| formula | symmetry | system | functional | remark | result | lab value |
|---|---|---|---|---|---|---|
| MnFe5 | P-3m1 | - | DFT-PBEsol | - | ΔHf 0.04 eV atom⁻¹ | - |
| FeNiB2 | Amm2 | - | WC | - | DOS within ~0.4 eV of EF 0.425 states/eV per atom; degree of spin polarisation around EF -2.40 %; largest local spin magnetic moment μ_spin 1.110 μ_B | - |
| Zr4CN3 | C2/m | - | DFT-PBEsol | - | V/N 12.1 Å^3/atom | - |
| ordered Ga0.125Al0.875P | Pm | As substituting for P (site 4 of 6), sublattice concentration 1/16 | DFT-r2SCAN | - | calculated widest gap in the density of states around EF 2.081 eV; calculated occupied-unoccupied gap 2.081 eV | - |
| ordered ZrS1.5Se0.5 | P3m1 | neutral Se vacancy, supercell size: 24 atoms | rSCAN | doubtful: the moment doesn't fit the electron count, so bands are partly filled on this k-mesh | total magnetization of the cell 1.766 μ_B; largest local spin magnetic moment μ_spin 0.264 μ_B | - |
| rutile HfO2 | P4_2/mnm | (001) surface, 11.3 Å thick film | HSE06@PBE | - | calculated energy band gap 5.08 eV | bulk HfO2 (phase not stated): band gap 5.8 eV (approximate value) |
| hexagonal CsCdBr3 | - | (10-10) surface, 19.8 Å thick film | PET-OMat-S (machine-learned potential) | - | γ_surf 0.05 J m-2 | - |
| BaCuO2 | Cmcm | (001) surface, 4.0 Å thick film | DFT-PBEsol | - | γ_surf 0.67 J m-2 | - |